DFT results

When CdSe in Pmmn is calculated with r2SCAN+rVV10 shifted to the HSE06 gap, the zero-frequency electronic refractive index is 2.43, the ε_∞ is 5.91, the refractive index at a wavelength of 589 nm is 2.71, the Δn (long-wavelength limit) is 0.095, the birefringence Δn at 589 nm is 0.186 and the direct absorption onset at α = 1 μm⁻¹ is 1.73 eV. As measured, CdSe (P63mc) has an electronic permittivity of 6 and a size of the birefringence of 0.0195 (single crystal, at 2600 nm). As measured, CdSe (phase not stated) has a refractive index of 2.55 (below the gap).

When CmSeCl in #62 is calculated with r2SCAN shifted to the HSE06 gap, the zero-frequency electronic refractive index is 2.60, the ε_∞ is 6.77, the refractive index at a wavelength of 589 nm is 2.81, the Δn (long-wavelength limit) is 0.089, the birefringence Δn at 589 nm is 0.130 and the direct absorption onset at α = 1 μm⁻¹ is 2.71 eV.

We ran r2SCAN+rVV10 shifted to the HSE06 gap on C₁₈H₂₀Cl₆N₂Si₂ in #2 and found that its zero-frequency electronic refractive index is 1.72, its ε_∞ is 2.95, its refractive index at a wavelength of 589 nm is 1.75, its Δn (long-wavelength limit) is 0.133, its birefringence Δn at 589 nm is 0.140 and its Abbe number is 28.

We ran r2SCAN+rVV10 shifted to the HSE06 gap on ZnMoTeO₆ in #18 and found that its zero-frequency electronic refractive index is 2.18, its ε_∞ is 4.76, its refractive index at a wavelength of 589 nm is 2.26, its Δn (long-wavelength limit) is 0.204, its birefringence Δn at 589 nm is 0.237 and its Abbe number is 22.